Calculated properties

MgZnGa4Se6Te2 (C2) by vdW-DF-cx (remark: doubtful: it includes the strain energy of another functional's geometry) -> ΔH_mix relative to MgGa2Se3Te (C2) and ZnGa2Se3Te (C2) 16.07 meV/atom